Computed values

HSE06 gives interstitial O near the a-HfO₂/a-InGaZnO₄ interface (4.5 Å into the amorphous InGaZnO4 from interface 2, bonded to 2 O at charge +2, bonded to 1 In + 2 Zn at charge -2) (remark: one site in one model; not converged with the cell's size; its depth differs with its charge; this method missed its lab check) an effective correlation energy U (charge 0) of 0.43 eV. r²SCAN gives zinc on the silicon site near the interface of a-SiO₂ on a-InGaZnO₄ (2.1 Å into the amorphous SiO2 from interface 2, at a site bonded to 4 O) (remark: one site in one model; includes a wider rearrangement of the stack; involves a charge at which the stack's own anions bond to each other; not converged with the cell's size; the same calculation in HSE06 missed its lab check) an effective correlation energy U (charge 0) of 2.38 eV and an effective correlation energy U (charge -1) of 0.26 eV. r²SCAN predicts that near-interface O interstitial in SiO₂/Si(110) (3.2 Å into the amorphous SiO2 from interface 1, bonded to 2 Si at charge 0, bonded to 1 H + 1 Si at charge -2) (remark: one site in one model; its rebonding leaves an atom further out short of a bond; the defect moves or rebonds away from this site; not converged with the cell's size; the same calculation in HSE06 missed its lab check) has an effective correlation energy U (charge -1) of -0.50 eV. TASK gives a Si vacancy near the interface of SiO2 on 4H-SiC(1-100) (1.9 Å into the 4H-SiC from interface 1, at a site bonded to 4 C) (remark: one site in one model; the same calculation in HSE06 missed its lab check) an effective correlation energy U (charge -2) of 0.67 eV and an effective correlation energy U (charge -3) of 0.64 eV. TASK gives interstitial H near the a-Al₂O₃/a-Si₃N₄ interface (4.6 Å into the amorphous Al2O3 from interface 1, bonded to 1 O at charge +1, bonded to 1 Al at charge -1) (remark: one site in one model; the H stays a proton, with its electrons on the stack's own atoms; its depth differs with its charge; the same calculation in HSE06 missed its lab check) an effective correlation energy U (charge 0) of -3.30 eV. r²SCAN gives V_O near the interfaces of a Hf₀.₅Zr₀.₅O₂/SiO₂ bilayer on Si(001) (2.6 Å into the amorphous SiO2 from interface 4, the lower (001) face of Si against SiO2, at a site bonded to 2 Si) (remark: one site in one model; includes a wider rearrangement of the stack; not converged with the cell's size; the same calculation in HSE06 missed its lab check) an effective correlation energy U (charge +1) of -1.99 eV. DD-PBE0 predicts that interstitial O in amorphous InGaZnO4 of low density (5.24 g/cm³) (at a site where it rests at charge 0 as a peroxide ion, with O bonded to Zn at 1.96 Å, Zn at 2.10 Å, In at 2.23 Å, and O bonded to Zn at 2.01 Å, In at 2.32 Å) (remark: a learned potential made the glass; not checked against measurements, and a related check on crystals missed; a single hole may be bound too weakly; one site in one model; a lower form exists) has an effective correlation energy U of -0.79 eV. HISS predicts that zinc on the aluminum site near the interface of a-Al₂O₃ on a-InGaZn₄O₇ (5.1 Å into the amorphous Al2O3 from interface 2, at a site bonded to 5 O) (remark: one site in one model; includes a wider rearrangement of the stack; involves a charge at which the stack's own anions bond to each other; not converged with the cell's size; the same calculation in HSE06 missed its lab check) has an effective correlation energy U (charge 0) of -1.48 eV. r²SCAN+rVV10 predicts that an O vacancy near the interface of amorphous HfO₂ on single-layer WS₂ (3.0 Å into the amorphous HfO2 from interface 2, at a site bonded to 4 Hf) (remark: one site in one model; a nearby site is lower; a lower state of another sort isn't counted; a lower structure may be missing; the same calculation in HSE06 missed its lab check) has an effective correlation energy U (charge +1) of 0.25 eV. HISS predicts that arsenic vacancy (V_As) in the vicinity of the Al₂O₃/In₀.₅Ga₀.₅As(110) interface (9.1 Å into the In0.5Ga0.5As from interface 2, the lower (110) face of In0.5Ga0.5As against Al2O3, at a site bonded to 2 Ga + 2 In) (remark: one site in one model; the defect moves or rebonds away from this site; the same calculation in HSE06 missed its lab check) has an effective correlation energy U (charge -2) of -0.15 eV. HSE06 gives Ga-vacancy defect near the interface of a pseudomorphically strained Al₀.₂₅Ga₀.₇₅N epilayer on GaN(0001) (6.2 Å into the GaN from interface 1, the Ga face, (0001), of GaN against Al0.25Ga0.75N, at a site bonded to 4 N) (remark: one site in one model; a broken-symmetry spin state; this method missed its lab check) an effective correlation energy U (charge 0) of 0.67 eV. HSE06 gives a near-interfacial O_i defect in a heterostructure of a-Al₂O₃ on bixbyite In₂O₃(001) (2.7 Å into the amorphous Al2O3 from interface 2, bonded to 1 Al + 1 In + 1 O at charge +2, bonded to 3 Al at charge -2) (remark: one site in one model; the defect moves or rebonds away from this site; not converged with the cell's size; its depth differs with its charge; this method missed its lab check) an effective correlation energy U (charge -1) of -0.22 eV.